Computed values

1. Am<sub>2</sub>Pd<sub>3</sub>AuSi<sub>4</sub> in P-4m2: r²SCAN ω<sub>p</sub> 3.69 eV, root mean square (RMS) electron velocity on the Fermi surface 3.86 ×10⁵ m/s, electrical resistivity times electron MFP 15.4 ×10⁻¹⁶ Ω m², plasma frequency along the direction where it is lowest 2.86 eV, plasma frequency along the direction where it is highest 4.04 eV, ρλ product along the best axis 13.7 ×10⁻¹⁶ Ω m²
2. GdAu<sub>2</sub> in I4/mmm: r²SCAN absolute local spin moment on Gd including SOC 7.06 μB
3. Ba<sub>2</sub>Au<sub>2</sub>Al<sub>6</sub>Si<sub>3</sub> in I4mm: r²SCAN shortest Al–Si bond length 2.59 Å, shortest Au–Al bond length 2.59 Å, shortest Ba–Si bond length 3.36 Å, shortest Ba–Au bond length 3.40 Å
4. BaFe(PO<sub>4</sub>)(OH) in P2<sub>1</sub>2<sub>1</sub>2<sub>1</sub>: r²SCAN+U shifted to the HSE06 gap static refractive index n(0) 1.75, electronic dielectric constant 3.07, index of refraction at 589 nm 1.77, optical birefringence (λ → ∞) 0.007, birefringence at 589 nm 0.008, ν<sub>d</sub> 52
5. Rb<sub>3</sub>K<sub>3</sub>SrI<sub>8</sub> in R-3m: r²SCAN+rVV10 V<sub>zz</sub>(Rb) -1.25 ×10²¹ V/m², electric field gradient asymmetry η at the rubidium nucleus 0.56, absolute value of eQV_zz/h at the rubidium nucleus 4.03 MHz, highest Rb NQR frequency 2.12 MHz, V<sub>zz</sub>(K) 0.36 ×10²¹ V/m², electric field gradient asymmetry η at the potassium nucleus 0.52
6. RbY<sub>2</sub>CuTe<sub>4</sub> in Cmcm: r²SCAN+rVV10 cell volume per atom 31.7 Å³ per atom
7. RhIr<sub>2</sub>Ga<sub>8</sub> in C2/m: r²SCAN Re(ε) at 633 nm 3.6, imaginary relative permittivity (2nk) at 633 nm 19
8. Ni8Pt2Cu in C2/m: r²SCAN d<sub>NN</sub>(Ni–Ni) 2.42 Å, shortest Ni–Cu bond length 2.46 Å, shortest Ni–Pt bond length 2.50 Å